Computed values

According to r²SCAN ΔSCF, an O atom (bonded to 1 Ti at 1.95 Å and 2 Hf at 2.12 to 2.21 Å; 3.1 Å from the defect's centre; 2.1 Å into the monoclinic HfO2(010) from the electrode's outer plane) at C on N's site (in the electrode's outer plane) in a stack of O-enriched TiN(001)/monoclinic HfO$_2$(010)/TiN(001) heterostructure (O excess of 3.7 nm⁻²) (remark: atoms' shifts narrowly missed their lab check; one small model of the interface) has a core-level O 1s binding-energy shift (relative to the same atom without the defect) of -0.02 eV.